Q: What does DFT (PBEsol) give for Hf<sub>2</sub>Ru<sub>6</sub>B (Fm-3m, no. 225) (remark: without LO-TO splitting)?
A: The top zone-centre optical mode is 608 cm-1.

Task: estimate the HSE06+D3 result for Au<sub>2</sub>N<sub>2</sub>C<sub>2</sub>SO (Pm, no. 6) (+3% biaxial strain in the (001) plane) (remark: without LO-TO splitting).
Answer: top zone-centre optical mode 2314 cm-1

Q: What does DFT (PBEsol) give for YCd<sub>2</sub> (P6/mmm, no. 191) (remark: without LO-TO splitting)?
A: The top zone-centre optical mode is 159 cm-1.

Q: What does MACE-MPA-0 (machine-learned potential) give for YScIrZn (F-43m, no. 216) (remark: without LO-TO splitting)?
A: The top zone-centre optical mode is 180 cm-1.